Computed values

compound, functional, W_sep [J/m²], d_min (film–substrate) [Å], interface dipole [eV]
"K2S(110) [Fm-3m] on top of Si(110) [Fd-3m], coincidence cell 3", r²SCAN+rVV10, 0.941, 2.17, -2.90